Relaxed structures from a DFT study of the aqueous cleavage of the Si-O bond of Si(OH)2-O in the ring Si(OH)2O(SiH2O)3 (a cluster model of SiO2) by HF with HCl; 3 further explicit waters, its parts already together

They can include metastable forms and fragments. Learned potentials proposed many of the starting structures.

The reactants' complex (1 Cl, 1 F, 16 H, 9 O and 4 Si atoms, singlet), relaxed in B3LYP-D4 in a continuum of water:
31
pbc="F F F"
O -2.727 1.93 1.663
Si -1.598 1.134 0.802
O -0.167 1.084 1.601
O -1.37 1.84 -0.643
Si -1.011 1.693 -2.233
O -0.499 0.143 -2.513
Si -1.165 -1.343 -2.821
O -1.669 -2.007 -1.419
Si -2.216 -1.918 0.121
O -2.161 -0.368 0.641
F 1.583 -2.148 0.135
Cl 2.391 2.25 0.466
O 2.035 -0.29 -1.266
O 1.13 -1.035 2.392
O 3.308 0.223 2.673
H -2.556 2.844 1.938
H 0.629 1.554 1.22
H 0.1 2.599 -2.562
H -2.227 1.948 -3.028
H -2.316 -1.167 -3.728
H -0.102 -2.186 -3.392
H -3.624 -2.358 0.151
H -1.356 -2.752 0.979
H 3.416 0.66 3.533
H 1.784 -1.306 -0.501
H 1.229 -0.105 -1.793
H 2.183 0.524 -0.714
H 1.272 -1.555 1.54
H 2.043 -0.569 2.59
H 0.516 -0.27 2.142
H 3.143 0.952 2.024

The products' complex (1 Cl, 1 F, 16 H, 9 O and 4 Si atoms, singlet), relaxed in B3LYP-D4 in a continuum of water:
31
pbc="F F F"
O 0.244 -2.879 0.18
Si 1.125 -1.983 -0.832
O 1.989 -0.848 -0.051
O 0.29 -1.314 -2.034
Si -1.05 -0.904 -2.879
O -1.189 0.722 -2.901
Si -1.4 2.189 -2.225
O -0.661 2.224 -0.746
Si -1.031 2.408 0.857
O -0.675 1.039 1.699
F 2.158 -3.024 -1.487
Cl -2.161 -1.592 1.574
O 1.498 -0.181 2.41
O 0.25 -2.066 3.579
O 2.109 1.515 -1.115
H 2.708 2.128 -0.662
H 2.089 0.069 -0.474
H -0.88 -1.361 -4.27
H -2.233 -1.5 -2.227
H -0.744 3.188 -3.086
H -2.841 2.452 -2.038
H -2.471 2.717 0.961
H -0.155 3.455 1.409
H -1.241 0.218 1.621
H 1.211 1.875 -0.972
H 0.712 0.421 2.198
H 1.075 -0.986 2.912
H 0.625 -2.948 3.421
H -0.585 -2.043 3.055
H 1.784 -0.516 1.498
H -0.547 -2.477 0.627

An intermediate (1 Cl, 1 F, 16 H, 9 O and 4 Si atoms, singlet), relaxed in B3LYP-D4 in a continuum of water:
31
pbc="F F F"
O -0.674 -0.916 -1.231
Si 0.099 -0.535 0.206
O 0.783 0.983 -0.634
O 1.657 -1.018 0.456
Si 2.36 -2.125 1.442
O 1.83 -1.935 2.984
Si 0.557 -1.883 4.013
O -0.341 -0.537 3.757
Si -1.332 0.292 2.746
O -0.624 0.489 1.28
F -0.547 -1.927 0.971
Cl 2.623 0.681 -3.03
O -1.463 2.129 -3.798
O -0.993 2.87 -1.198
O -0.206 -0.052 -3.613
H -1.197 -1.733 -1.206
H 1.43 0.882 -1.393
H 2.057 -3.497 0.985
H 3.81 -1.86 1.432
H -0.282 -3.086 3.833
H 1.1 -1.794 5.381
H -1.531 1.636 3.319
H -2.614 -0.432 2.612
H -0.744 0.836 -3.728
H 0.775 0.198 -3.543
H -0.661 3.771 -1.051
H -2.411 2.007 -3.967
H 0.133 1.712 -0.86
H -1.753 2.779 -0.598
H -1.397 2.486 -2.879
H -0.444 -0.421 -2.692

An intermediate (1 Cl, 1 F, 16 H, 9 O and 4 Si atoms, singlet), relaxed in B3LYP-D4 in a continuum of water:
31
pbc="F F F"
O 1.883 2.119 -0.625
Si 0.406 1.406 -0.457
O 0.037 -0.084 -1.212
O -0.698 1.945 0.639
Si -2.306 2.17 0.852
O -2.963 0.71 1.226
Si -2.502 -0.795 1.696
O -0.934 -0.764 2.171
Si 0.509 -0.045 2.386
O 1.171 0.379 0.897
F -0.278 2.208 -1.766
Cl 3.315 -3.113 -1.045
O 0.438 -2.37 -0.39
O -1.084 -0.256 -3.499
O 3.44 -0.468 0.454
H 1.945 2.744 -1.362
H -1.813 0.376 -3.609
H -2.482 3.094 1.988
H -2.954 2.667 -0.376
H -2.628 -1.719 0.553
H -3.337 -1.211 2.838
H 1.459 -1.017 2.953
H 0.363 1.161 3.215
H 0.229 -1.077 -0.836
H 2.165 -0.003 0.68
H -1.491 -1.131 -3.613
H -0.171 -2.984 -0.831
H -0.423 -0.119 -2.129
H 1.358 -2.671 -0.633
H 3.432 -1.326 -0.059
H 3.915 0.17 -0.104

An intermediate (1 Cl, 1 F, 16 H, 9 O and 4 Si atoms, singlet), relaxed in B3LYP-D4 in a continuum of water:
31
pbc="F F F"
O 1.831 2.122 -0.641
Si 0.367 1.387 -0.464
O 0.022 -0.11 -1.219
O -0.738 1.905 0.64
Si -2.347 2.109 0.872
O -2.973 0.646 1.288
Si -2.486 -0.84 1.785
O -0.906 -0.782 2.218
Si 0.528 -0.034 2.393
O 1.158 0.373 0.886
F -0.338 2.181 -1.765
Cl 3.305 -3.149 -1.005
O 0.425 -2.389 -0.377
O -1.147 -0.399 -3.465
O 3.428 -0.457 0.411
H 1.879 2.748 -1.38
H -0.746 0.119 -4.183
H -2.523 3.055 1.989
H -3.02 2.566 -0.358
H -2.631 -1.796 0.671
H -3.286 -1.234 2.959
H 1.504 -0.979 2.961
H 0.377 1.185 3.203
H 0.218 -1.097 -0.834
H 2.15 -0.003 0.657
H -2.073 -0.107 -3.433
H -0.179 -3.005 -0.822
H -0.447 -0.161 -2.131
H 1.347 -2.692 -0.608
H 3.42 -1.331 -0.074
H 3.881 0.169 -0.177

An intermediate (1 Cl, 1 F, 16 H, 9 O and 4 Si atoms, singlet), relaxed in B3LYP-D4 in a continuum of water:
31
pbc="F F F"
O -0.369 -2.206 0.261
Si -1.023 -0.813 0.92
O -0.109 0.128 1.944
O -2.399 -0.215 0.266
Si -3.08 0.843 -0.774
O -2.643 2.375 -0.378
Si -1.535 3.32 0.372
O -0.032 2.718 0.111
Si 0.919 1.506 -0.419
O 0.017 0.084 -0.469
F -1.816 -1.63 2.151
Cl 3.242 -1.182 -2.351
O 2.236 -2.371 0.152
O 2.55 -0.872 2.187
O 0.184 -1.037 -2.721
H -0.705 -3.026 0.658
H 1.68 -0.414 2.191
H -2.632 0.565 -2.154
H -4.544 0.734 -0.641
H -1.61 4.673 -0.209
H -1.792 3.325 1.825
H 1.312 1.746 -1.818
H 2.072 1.366 0.478
H 2.601 -1.945 -0.703
H 0.024 -0.408 -1.39
H 3.208 -0.168 2.068
H 1.225 -2.356 0.1
H -0.401 0.124 2.869
H 2.467 -1.757 0.956
H 1.164 -1.185 -2.758
H -0.212 -1.923 -2.723

An intermediate (1 Cl, 1 F, 16 H, 9 O and 4 Si atoms, singlet), relaxed in B3LYP-D4 in a continuum of water:
31
pbc="F F F"
O -0.278 -2.24 0.07
Si -0.937 -0.899 0.865
O -0.103 -0.184 2.136
O -2.371 -0.273 0.321
Si -3.033 0.67 -0.831
O -2.703 2.255 -0.546
Si -1.808 3.297 0.346
O -0.298 2.692 0.549
Si 0.775 1.588 -0.022
O 0.037 0.131 -0.263
F -1.771 -1.93 1.947
Cl 3.286 -1.229 -2.507
O 2.29 -2.421 0.052
O 2.585 -1.015 2.153
O 0.376 -0.779 -2.548
H -0.634 -3.086 0.383
H 1.68 -0.63 2.232
H -2.502 0.322 -2.166
H -4.498 0.495 -0.775
H -1.734 4.575 -0.39
H -2.411 3.469 1.682
H 1.25 2.011 -1.357
H 1.889 1.514 0.936
H 2.674 -1.997 -0.782
H 0.187 -0.382 -1.57
H 3.179 -0.254 2.056
H 1.269 -2.383 -0.021
H -0.423 -0.442 3.013
H 2.519 -1.833 0.875
H 0.121 -0.113 -3.214
H 1.388 -0.926 -2.623
